Computed values

Task: estimate the PBE0-D3(BJ)/SMD//B3LYP-D4 result for the aqueous cleavage of the Si-Si bond of SiH(SiH3)2-SiH3 (a cluster model of silicon) by HF2⁻ (3 further explicit waters, etchant at 1 mol/L, associative path) (remark: this method missed its lab check; the change with temperature is unreliable).
Answer: log10 of the Eyring rate constant per bond (s⁻¹) at 80 °C and 1 M etchant -6.3

Task: estimate the r2SCAN-D4/SMD//B3LYP-D4 result for the aqueous cleavage of the Si-O bond of Si(OSiH3)2F-OSiH3 (a cluster model of SiO2) by HF (3 further explicit waters, etchant at 1 mol/L, associative path) (remark: this method missed its lab check; the change with temperature is unreliable).
Answer: log10 of the Eyring rate constant per bond (s⁻¹) at 80 °C and 1 M etchant 4.7

Q: What does LC-ωPBE-D3(BJ)/SMD//B3LYP-D4 give for the aqueous cleavage of the Si-N bond of Si(NHSiH3)2(NH2)-NH2 (a cluster model of silicon nitride) by acid hydrolysis with H3O⁺ (3 further explicit waters, etchant at 1 mol/L, associative path) (remark: this method missed its lab check; the change with temperature is unreliable; the vibrations don't confirm a saddle; ωB97M-V's Si-N barriers are far below those from measured etch rates)?
A: The log10 of the Eyring rate constant per bond (s⁻¹) at 80 °C and 1 M etchant is 9.0 and the log10 of the Eyring rate constant per bond (s⁻¹) at 160 °C and 1 M etchant is 9.1.

Q: What does PBE0-D3(BJ)/SMD//B3LYP-D4 give for aqueous-phase acidic hydrolysis of the silicon–nitrogen bond by H3O⁺ in silicon nitride modeled as the Si(NH2)2F-NHSiH3 cluster (3 added explicit waters, c(etchant) = 1 mol/L, along the associative path) (remark: this method missed its lab check; the change with temperature is unreliable; probably overstates the barrier, as another protonated group would leave first; ωB97M-V's Si-N barriers are far below those from measured etch rates)?
A: The log10 of the Eyring rate constant per bond (s⁻¹) at 80 °C and 1 M etchant is 8.1 and the log10 of the Eyring rate constant per bond (s⁻¹) at 160 °C and 1 M etchant is 8.6.

Q: What does r2SCAN-D4/SMD//B3LYP-D4 give for the aqueous cleavage of the Zn-O bond of Zn(OH)(H2O)2-OGa(OH)2(H2O) (a cluster model of an oxide of In, Ga, Zn or Sn, such as IGZO or ITO) by H3PO4 (3 further explicit waters, etchant at 1 mol/L, a path on which the metal first binds the new group) (remark: this method missed its lab check; the change with temperature is unreliable; the metal has fewer neighbors than in many solids, so may react far more easily than its film; the metal may hold too few waters; ωB97M-V's barriers on metals are below measured ones; forms with a further bridge, which can be much lower, were left out)?
A: The log10 of the Eyring rate constant per bond (s⁻¹) at 80 °C and 1 M etchant is 10.2 and the log10 of the Eyring rate constant per bond (s⁻¹) at 160 °C and 1 M etchant is 10.7.

Q: What does LC-ωPBE-D3(BJ)/SMD//B3LYP-D4 give for aqueous-phase Si–N bond breaking by H3PO4 in silicon nitride modeled by the Si(NH2)F2-N(SiH3)2 cluster (3 added explicit waters, c(etchant) = 1 mol/L, along the associative path) (remark: this method missed its lab check; the change with temperature is unreliable; ωB97M-V's Si-N barriers are far below those from measured etch rates)?
A: The log10 of the Eyring rate constant per bond (s⁻¹) at 80 °C and 1 M etchant is 5.8 and the log10 of the Eyring rate constant per bond (s⁻¹) at 160 °C and 1 M etchant is 5.0.

Task: estimate the r2SCAN-D4/SMD//B3LYP-D4 result for H3O⁺-assisted In–As bond oxidation by H2O2 in aqueous solution for the In(OH)2(H2O)-AsH2 cluster model of InAs (multi-step oxidation pathway, 3 extra explicit waters, 1 mol L⁻¹ pre-associated etchant) (remark: this method missed its lab check; the change with temperature is unreliable; B3LYP-D4 and ωB97M-V disagree, so the saddle may be misplaced; the metal has fewer neighbors than in many solids, so may react far more easily than its film; the metal may hold too few waters; ωB97M-V's barriers on metals are below measured ones).
Answer: log10 of the reaction rate per bond in 1/s from the Eyring equation at 80 °C with the preassociated etchant complex at 1 M 2.4

Q: What does PBE0-D3(BJ)/SMD//B3LYP-D4 give for Si–Si bond cleavage in the silicon cluster model SiH2(SiH3)-SiH3 by HF2⁻ in the presence of NH4⁺ in aqueous solution (associative route in 1 M pre-associated etchant with 3 extra explicit solvent waters) (remark: this method missed its lab check; the change with temperature is unreliable)?
A: The log10 of the reaction rate per bond in 1/s from the Eyring equation at 80 °C with the preassociated etchant complex at 1 M is -3.9.

Task: estimate the ωB97M-V/C-PCM//B3LYP-D4 result for the reaction in water of the OH⁻ anion with the silicon nitride model compound Si(NHSiH3)(OH)2-NHSiH3 to break the Si–N bond (3 added explicit waters, c(etchant) = 1 mol/L, along the associative path) (remark: this method missed its lab check; the change with temperature is unreliable; ωB97M-V's Si-N barriers are far below those from measured etch rates).
Answer: log10 of the Eyring rate constant per bond (s⁻¹) at 80 °C and 1 M etchant 3.6

Task: estimate the LC-ωPBE-D3(BJ)/SMD//B3LYP-D4 result for Ga-As bond breaking by HF(aq) in GaAs modeled as a GaCl2(H2O)-AsH2 cluster (with 3 extra explicit water molecules and 1 M etchant, route where the new group first attaches to the metal) (remark: this method missed its lab check; the change with temperature is unreliable; the metal has fewer neighbors than in many solids, so may react far more easily than its film; the metal may hold too few waters; ωB97M-V's barriers on metals are below measured ones).
Answer: log10 of the Eyring rate constant per bond (s⁻¹) at 80 °C and 1 M etchant 6.1

Task: estimate the ωB97M-V/C-PCM//B3LYP-D4 result for the aqueous hydrolysis of the silicon model compound Si(OH)3-SiH3 at the Si-Si bond (1 further explicit water, in pure water, associative path) (remark: this method missed its lab check; the change with temperature is unreliable).
Answer: log10 of the per-bond transition state theory rate in s⁻¹ at 80 °C in pure H2O -6.5 and log10 of the per-bond transition state theory rate in s⁻¹ at 160 °C in pure H2O -4.1

Q: What does PBE0-D3(BJ)/SMD//B3LYP-D4 give for aqueous-phase Si–N bond breaking by NH3 in silicon nitride modeled by the Si(OH)3-N(SiH3)2 cluster (3 added explicit waters, c(etchant) = 1 mol/L, along the associative path) (remark: this method missed its lab check; the change with temperature is unreliable; ωB97M-V's Si-N barriers are far below those from measured etch rates)?
A: The log10 of the Eyring rate constant per bond (s⁻¹) at 80 °C and 1 M etchant is -5.6.

Q: What does LC-ωPBE-D3(BJ)/SMD//B3LYP-D4 give for Hf–N bond cleavage in Hf(OH)3-NHHf(OH)3 (a cluster model of an oxidized hafnium nitride surface) by H3PO4 in aqueous solution (with 3 extra explicit water molecules and 1 M etchant, route where the new group first attaches to the metal) (remark: this method missed its lab check; the change with temperature is unreliable; rough, as its top isn't a saddle; the metal has fewer neighbors than in many solids, so may react far more easily than its film; the metal may hold too few waters; ωB97M-V's barriers on metals are below measured ones; forms with a further bridge, which can be much lower, were left out)?
A: The log10 of the Eyring rate constant per bond (s⁻¹) at 80 °C and 1 M etchant is 2.4 and the log10 of the Eyring rate constant per bond (s⁻¹) at 160 °C and 1 M etchant is 4.4.

Q: What does PBE0-D3(BJ)/SMD//B3LYP-D4 give for the nucleophilic cleavage by F⁻ of the Si–N bond in the Si(NH2)2(OH)-NH2 cluster model of Si3N4 in aqueous media (3 added explicit waters, c(etchant) = 1 mol/L, along the associative path) (remark: this method missed its lab check; the change with temperature is unreliable; ωB97M-V's Si-N barriers are far below those from measured etch rates)?
A: The log10 of the Eyring rate constant per bond (s⁻¹) at 80 °C and 1 M etchant is 2.2.

Task: estimate the LC-ωPBE-D3(BJ)/SMD//B3LYP-D4 result for the aqueous cleavage of the Ge-N bond of Ge(OH)3-NHGeH3 (a cluster model of germanium oxynitride) by HCl (associative route in 1 M pre-associated etchant with 3 extra explicit solvent waters) (remark: this method missed its lab check; the change with temperature is unreliable).
Answer: log10 of the reaction rate per bond in 1/s from the Eyring equation at 80 °C with the preassociated etchant complex at 1 M 7.0

Task: estimate the ωB97M-V/C-PCM//B3LYP-D4 result for the aqueous cleavage of the Si-Si bond of SiF3-Si(SiH3)3 (a cluster model of silicon) by water (3 further explicit waters, in pure water, associative path) (remark: this method missed its lab check; the change with temperature is unreliable).
Answer: log10 of the per-bond transition state theory rate in s⁻¹ at 80 °C in pure H2O -2.0 and log10 of the per-bond transition state theory rate in s⁻¹ at 160 °C in pure H2O -0.9

Task: estimate the r2SCAN-D4/SMD//B3LYP-D4 result for the aqueous cleavage of the Si-O bond of Si(OPO(OH)2)(OSiH3)2-OSiH3 (a cluster model of SiO2) by HF2⁻ (3 added explicit waters, c(etchant) = 1 mol/L, along the associative path) (remark: this method missed its lab check; the change with temperature is unreliable).
Answer: log10 of the Eyring rate constant per bond (s⁻¹) at 80 °C and 1 M etchant 8.7

Task: estimate the ωB97M-V/C-PCM//B3LYP-D4 result for the aqueous cleavage of the Si-N bond of Si(NH2)3-NHSiH3 (a cluster model of silicon nitride) by water (helped by HF) (3 further explicit waters, etchant at 1 mol/L, associative path) (remark: this method missed its lab check; the change with temperature is unreliable; ωB97M-V's Si-N barriers are far below those from measured etch rates).
Answer: log10 of the Eyring rate constant per bond (s⁻¹) at 80 °C and 1 M etchant 6.1

Task: estimate the ωB97M-V/C-PCM//B3LYP-D4 result for the reaction [Si(OH)3–OB(OH)3]⁻(aq) + OH⁻(aq) (Si–O cleavage, borosilicate glass cluster model) (3 added explicit waters, c(etchant) = 1 mol/L, along the associative path) (remark: this method missed its lab check; the change with temperature is unreliable; continuum solvation is poor at so high a charge).
Answer: log10 of the Eyring rate constant per bond (s⁻¹) at 80 °C and 1 M etchant 2.8

Q: What does LC-ωPBE-D3(BJ)/SMD//B3LYP-D4 give for the Si–N bond-breaking step in wet etching of silicon nitride by aqueous HF in the presence of H3O⁺ (Si(NH2)-NH at one corner of a Si4(NH)6 cage cluster, H at the others) (3 additional explicit water molecules, 1 M preassociated etchant, direct pathway without adduct formation) (remark: this method missed its lab check; the change with temperature is unreliable; ωB97M-V's Si-N barriers are far below those from measured etch rates)?
A: The log10 of the reaction rate per bond in 1/s from the Eyring equation at 80 °C with the preassociated etchant complex at 1 M is 10.4.

Q: What does LC-ωPBE-D3(BJ)/SMD//B3LYP-D4 give for the reaction Si(OH)3-SiH3 + F⁻ (Si-Si cleavage, aqueous, Si cluster model) (no further explicit waters, etchant at 1 mol/L, associative path) (remark: this method missed its lab check; the change with temperature is unreliable; with so few waters the separated reactants lie too high, so the etchant seems too reactive)?
A: The log10 of the Eyring rate constant per bond (s⁻¹) at 80 °C and 1 M etchant is 9.3.

Task: estimate the ωB97M-V/C-PCM//B3LYP-D4 result for Si–O bond cleavage in Si(OH)3-OB(OH)3⁻ (borosilicate glass cluster model) by H3PO4 in aqueous solution (3 added explicit waters, c(etchant) = 1 mol/L, along the associative path) (remark: this method missed its lab check; the change with temperature is unreliable).
Answer: log10 of the Eyring rate constant per bond (s⁻¹) at 80 °C and 1 M etchant 3.2 and log10 of the Eyring rate constant per bond (s⁻¹) at 160 °C and 1 M etchant 3.7

Task: estimate the ωB97M-V/C-PCM//B3LYP-D4 result for the Nb–N hydrolysis step in wet etching of surface-oxidized niobium nitride by pure water (NbO(OH)2-NHNbO(OH)2 cluster) (hydrolytic cleavage in neat water with 3 additional explicit waters) (remark: this method missed its lab check; the change with temperature is unreliable; the metal has fewer neighbors than in many solids, so may react far more easily than its film; the metal may hold too few waters; ωB97M-V's barriers on metals are below measured ones; forms with a further bridge, which can be much lower, were left out).
Answer: log10 of the per-bond transition state theory rate in s⁻¹ at 80 °C in pure H2O 8.8 and log10 of the per-bond transition state theory rate in s⁻¹ at 160 °C in pure H2O 9.7

Q: What does r2SCAN-D4/SMD//B3LYP-D4 give for the attack of two HF molecules in water that cleaves the Ge–Si bond of Ge(SiH3)(OH)2-SiH3 (a molecular model of SiGe) (3 additional explicit water molecules, 1 M preassociated etchant, direct pathway without adduct formation) (remark: this method missed its lab check; the change with temperature is unreliable; ωB97M-V's barriers for Ge and SiGe are far above those from measured etch rates)?
A: The log10 of the reaction rate per bond in 1/s from the Eyring equation at 80 °C with the preassociated etchant complex at 1 M is -9.9.

Task: estimate the r2SCAN-D4/SMD//B3LYP-D4 result for the aqueous hydrolysis of the silicon model compound SiF3-SiH3 at the Si-Si bond (+3 explicit H2O, pure H2O, associative) (remark: this method missed its lab check; the change with temperature is unreliable).
Answer: log10 of the per-bond transition state theory rate in s⁻¹ at 80 °C in pure H2O -1.5 and log10 of the per-bond transition state theory rate in s⁻¹ at 160 °C in pure H2O -0.3

Task: estimate the LC-ωPBE-D3(BJ)/SMD//B3LYP-D4 result for acid hydrolysis of the Y–O bond in the Y2O3 cluster model Y(OH)2(H2O)-OY(OH)2(H2O) by aqueous H3O⁺ (3 extra explicit H2O, [etchant] = 1 M, hydrolysis pathway) (remark: this method missed its lab check; the change with temperature is unreliable; the metal has fewer neighbors than in many solids, so may react far more easily than its film; the metal may hold too few waters; ωB97M-V's barriers on metals are below measured ones; forms with a further bridge, which can be much lower, were left out).
Answer: log10 of the Eyring rate constant per bond (s⁻¹) at 80 °C and 1 M etchant 4.7 and log10 of the Eyring rate constant per bond (s⁻¹) at 160 °C and 1 M etchant 5.9

Task: estimate the DLPNO-CCSD(T)/CBS//B3LYP-D4 plus ωB97M-V/SMD solvation result for aqueous-phase acidic hydrolysis of the silicon–nitrogen bond by H3O⁺ in silicon nitride modeled as the Si(NH2)2(OH)-N(SiH3)2 cluster (3 added explicit waters, c(etchant) = 1 mol/L, along the associative path) (remark: this method missed its lab check; the change with temperature is unreliable; probably overstates the barrier, as another protonated group would leave first; ωB97M-V's Si-N barriers are far below those from measured etch rates).
Answer: log10 of the Eyring rate constant per bond (s⁻¹) at 80 °C and 1 M etchant -0.3 and log10 of the Eyring rate constant per bond (s⁻¹) at 160 °C and 1 M etchant 1.7

Q: What does LC-ωPBE-D3(BJ)/SMD//B3LYP-D4 give for Si-F bond breaking in Si(OH)3-F (etchant: H3PO4, solvent: water) (3 added explicit waters, c(etchant) = 1 mol/L, along the associative path) (remark: this method missed its lab check; the change with temperature is unreliable)?
A: The log10 of the Eyring rate constant per bond (s⁻¹) at 80 °C and 1 M etchant is 1.1 and the log10 of the Eyring rate constant per bond (s⁻¹) at 160 °C and 1 M etchant is 1.1.

Task: estimate the PBE0-D3(BJ)/SMD//B3LYP-D4 result for silicon–oxygen bond rupture by F⁻ together with NH4⁺ in water for the Si(CH3)3–OSiH3 cluster representing a low-k organosilicate (associative route in 1 M pre-associated etchant with 3 extra explicit solvent waters) (remark: this method missed its lab check; the change with temperature is unreliable).
Answer: log10 of the reaction rate per bond in 1/s from the Eyring equation at 80 °C with the preassociated etchant complex at 1 M -1.6

Q: What does LC-ωPBE-D3(BJ)/SMD//B3LYP-D4 give for the aqueous cleavage of the Hf-N bond of Hf(OH)3-NH2 (a cluster model of the oxidised surface of a nitride of Hf) by water (3 further explicit waters, in pure water, hydrolysis) (remark: this method missed its lab check; the change with temperature is unreliable; the metal has fewer neighbors than in many solids, so may react far more easily than its film; the metal may hold too few waters; ωB97M-V's barriers on metals are below measured ones)?
A: The log10 of the per-bond transition state theory rate in s⁻¹ at 80 °C in pure H2O is 4.2 and the log10 of the per-bond transition state theory rate in s⁻¹ at 160 °C in pure H2O is 5.7.

Task: estimate the ωB97M-V/C-PCM//B3LYP-D4 result for the aqueous oxidation of the Si-Si bond of Si(SiH3)F2-SiH3 (a cluster model of silicon) by peracetic acid with HF (multi-step oxidation pathway, 3 extra explicit waters, 1 mol L⁻¹ pre-associated etchant) (remark: this method missed its lab check; the change with temperature is unreliable).
Answer: log10 of the reaction rate per bond in 1/s from the Eyring equation at 80 °C with the preassociated etchant complex at 1 M 1.2

Q: What does LC-ωPBE-D3(BJ)/SMD//B3LYP-D4 give for Si-O bond breaking by HF(aq) in SiO2 modeled as a Si(OSiH3)(OH)2-OSiH3 cluster (6 added explicit waters, c(etchant) = 1 mol/L, along the associative path) (remark: this method missed its lab check; the change with temperature is unreliable)?
A: The log10 of the Eyring rate constant per bond (s⁻¹) at 80 °C and 1 M etchant is 1.3.